First-principles data

formula	symmetry	method	result
Al3 Au4 La2 Zn1	No. 115	r2SCAN meta-GGA	modulus of the zinc nuclear quadrupole coupling e²Qq/h 2.72 MHz; max. NQR freq. (Zn) 0.817 MHz
Ba1 Ga1 Ge1 Mg2	No. 107	r2SCAN meta-GGA	modulus of the magnesium nuclear quadrupole coupling e²Qq/h 3.18 MHz; max. NQR freq. (Mg) 0.936 MHz; V_zz(Ga) 0.98 ×10²¹ V/m²; asymmetry parameter η of the Ga EFG tensor 0.00; modulus of the gallium nuclear quadrupole coupling e²Qq/h 4.05 MHz; max. NQR freq. (Ga) 2.02 MHz
C₂₁H₃₀CuF₆Sb	No. 146	r²SCAN+rVV10	modulus of the antimony nuclear quadrupole coupling e²Qq/h 5.74 MHz; max. NQR freq. (Sb) 1.72 MHz
Y3MgIr2PtZn2	Amm2	r2SCAN meta-GGA	modulus of the zinc nuclear quadrupole coupling e²Qq/h 5.54 MHz; max. NQR freq. (Zn) 1.65 MHz
Ba2LaFeO6	Fm-3m	r²SCAN+U	modulus of the lanthanum nuclear quadrupole coupling e²Qq/h 0.197 MHz; max. NQR freq. (La) 0.042 MHz; V_zz(Fe) -0.025 ×10²¹ V/m²; asymmetry parameter η of the Fe EFG tensor 0.00; V_zz(O) 9.00 ×10²¹ V/m²; asymmetry parameter η of the O EFG tensor 0.00
Ce1 Cl8 Li2 Mn1	No. 10	r²SCAN+U+rVV10	modulus of the manganese nuclear quadrupole coupling e²Qq/h 49.1 MHz; max. NQR freq. (Mn) 14.6 MHz
Mg1 Sc1 Zr2	No. 123	r2SCAN meta-GGA	modulus of the magnesium nuclear quadrupole coupling e²Qq/h 2.95 MHz; max. NQR freq. (Mg) 0.884 MHz; V_zz(Zr) 1.13 ×10²¹ V/m²; asymmetry parameter η of the Zr EFG tensor 0.00; modulus of the zirconium nuclear quadrupole coupling e²Qq/h 4.82 MHz; max. NQR freq. (Zr) 1.45 MHz
N2 Sc1 Ti1	No. 166	r2SCAN meta-GGA	modulus of the titanium nuclear quadrupole coupling e²Qq/h 3.30 MHz; max. NQR freq. (Ti) 0.706 MHz; V_zz(N) -0.17 ×10²¹ V/m²; asymmetry parameter η of the N EFG tensor 0.00; modulus of the nitrogen nuclear quadrupole coupling e²Qq/h 0.082 MHz; max. NQR freq. (N) 0.061 MHz
CsZnUSe3	Cmcm	r²SCAN+rVV10	modulus of the zinc nuclear quadrupole coupling e²Qq/h 12.0 MHz; max. NQR freq. (Zn) 3.57 MHz
Bi1 F1 O1	No. 14	r2SCAN meta-GGA	modulus of the oxygen nuclear quadrupole coupling e²Qq/h 3.93 MHz; max. NQR freq. (O) 1.18 MHz; V_zz(F) -2.94 ×10²¹ V/m²; asymmetry parameter η of the F EFG tensor 0.86
Sr4Bi2N	I4/mmm	r²SCAN+rVV10	modulus of the nitrogen nuclear quadrupole coupling e²Qq/h 0.526 MHz; max. NQR freq. (N) 0.394 MHz
Bi2 Hf6 Pd1	No. 189	r2SCAN meta-GGA	modulus of the bismuth nuclear quadrupole coupling e²Qq/h 13.0 MHz; max. NQR freq. (Bi) 2.16 MHz
Ac1 Co1 Cs1 O4	No. 11	r²SCAN+U	modulus of the cobalt nuclear quadrupole coupling e²Qq/h 58.2 MHz; max. NQR freq. (Co) 12.4 MHz; V_zz(Ac) -24.0 ×10²¹ V/m²; asymmetry parameter η of the Ac EFG tensor 0.99
B1 C4 K1 N4	No. 88	r2SCAN meta-GGA	modulus of the boron nuclear quadrupole coupling e²Qq/h 0.021 MHz; max. NQR freq. (B) 0.010 MHz; V_zz(C) -4.90 ×10²¹ V/m²; asymmetry parameter η of the C EFG tensor 0.05; V_zz(N) -8.74 ×10²¹ V/m²; asymmetry parameter η of the N EFG tensor 0.03
Ni2RuPdAl4	R-3m	r2SCAN meta-GGA	modulus of the ruthenium nuclear quadrupole coupling e²Qq/h 34.6 MHz; max. NQR freq. (Ru) 10.4 MHz; V_zz(Pd) 0.61 ×10²¹ V/m²; asymmetry parameter η of the Pd EFG tensor 0.00; modulus of the palladium nuclear quadrupole coupling e²Qq/h 9.77 MHz; max. NQR freq. (Pd) 2.93 MHz
Cs2 Eu1 O12 P4	No. 82	r2SCAN meta-GGA	modulus of the europium nuclear quadrupole coupling e²Qq/h 122 MHz; max. NQR freq. (Eu) 36.5 MHz; V_zz(P) -8.30 ×10²¹ V/m²; asymmetry parameter η of the P EFG tensor 0.57
Ba1 Bi1 Ga1	No. 186	r²SCAN+rVV10	modulus of the gallium nuclear quadrupole coupling e²Qq/h 9.59 MHz; max. NQR freq. (Ga) 4.80 MHz; V_zz(Bi) -18.1 ×10²¹ V/m²; asymmetry parameter η of the Bi EFG tensor 0.00; modulus of the bismuth nuclear quadrupole coupling e²Qq/h 184 MHz; max. NQR freq. (Bi) 30.7 MHz
HgGe2S2	R-3m	r²SCAN+rVV10	modulus of the sulfur nuclear quadrupole coupling e²Qq/h 8.32 MHz; max. NQR freq. (S) 4.16 MHz
Ca2 In1 N1 Ru1	No. 123	r2SCAN meta-GGA	modulus of the ruthenium nuclear quadrupole coupling e²Qq/h 162 MHz; max. NQR freq. (Ru) 48.7 MHz; V_zz(In) -5.59 ×10²¹ V/m²; asymmetry parameter η of the In EFG tensor 0.00; modulus of the indium nuclear quadrupole coupling e²Qq/h 104 MHz; max. NQR freq. (In) 17.4 MHz
Mg3 Mn1 N6 Ta2	No. 12	r2SCAN meta-GGA	modulus of the tantalum nuclear quadrupole coupling e²Qq/h 353 MHz; max. NQR freq. (Ta) 73.0 MHz
La2Rh4InSn3	P-4m2	r2SCAN meta-GGA	modulus of the indium nuclear quadrupole coupling e²Qq/h 56.7 MHz; max. NQR freq. (In) 9.46 MHz
Co1 O6 Ru1 Ti1	No. 163	r²SCAN+U	modulus of the titanium nuclear quadrupole coupling e²Qq/h 5.54 MHz; max. NQR freq. (Ti) 1.19 MHz; V_zz(Ru) 4.88 ×10²¹ V/m²; asymmetry parameter η of the Ru EFG tensor 0.00; modulus of the ruthenium nuclear quadrupole coupling e²Qq/h 54.3 MHz; max. NQR freq. (Ru) 16.3 MHz
In1 Mg2 Rh5 Si2	No. 127	r2SCAN meta-GGA	modulus of the indium nuclear quadrupole coupling e²Qq/h 62.7 MHz; max. NQR freq. (In) 10.4 MHz; V_zz(Si) -2.48 ×10²¹ V/m²; asymmetry parameter η of the Si EFG tensor 0.61
Tl2CaMnBr6	R-3	r²SCAN+U+rVV10	modulus of the bromine nuclear quadrupole coupling e²Qq/h 90.5 MHz; max. NQR freq. (Br) 45.3 MHz